First-principles data

DFT-r2SCAN gives rhombohedral BaFe2P2O8 in R-3 a net spin moment of 0.62 μB per atom.
rVV10 predicts that a neutral Te-on-W antisite in WMoSe3Te in P-6m2 (48-atom cell, from the pure elements) (remark: doubtful) has a formation enthalpy of 4.53 eV.
r²SCAN+D3(BJ) gives an atomically thin sheet of trigonal mercury dibromide in P-3m1 (2-layer slab) an electron affinity of 4.98 eV.
rVV10 gives the neutral Te(i) defect in trigonal HfTi4Se8Te2 in P-3m1 (relative to the pure elements, supercell of 45 atoms) a formation enthalpy of 2.35 eV.
PET-OMat-S+D3(BJ) (machine-learned potential) gives a sheet of Sn2TeS6 in P-31m (2 layers) an energy of cleavage of 0.32 J/m^2.
DFT-r2SCAN predicts that the neutral Vac(Hf) defect in trigonal HfTaSSe3 in P3m1 (relative to the pure elements, supercell of 24 atoms) (remark: doubtful: it includes the strain energy of another functional's geometry) has a formation enthalpy of 7.13 eV.
DFT-r2SCAN predicts that the neutral Vac(S) defect (site 2 of 3) in a sheet of Pt4S3Se5 (relative to the pure elements, supercell of 36 atoms) has a formation enthalpy of 2.20 eV.
HSE06+BSE predicts that tetragonal strontium orthogermanate in I4/mmm has a refractive index at 589 nm including excitonic effects of 2.035.
DFT-HSE06 gives Ti2GaN in R3m a theoretical band gap of 0.00 eV.
PBEsol+DMFT predicts that L12 Fe3Pt in Pm-3m has a long-time d-shell moment in the paramagnet (maximum over sites) of 1.931 μB and a max. d-shell μ_inst of 2.469 μB.
r²SCAN+SOC predicts that the neutral Vac(Sc) defect in monoclinic ScHf2ZrN4 in P2/m (relative to the pure elements, supercell of 32 atoms) (remark: doubtful: it includes the strain energy of another functional's geometry) has a formation enthalpy of 3.10 eV.
DFT-r2SCAN predicts that BaCaNi in P21/m has a min. internuclear distance of 2.439 Å.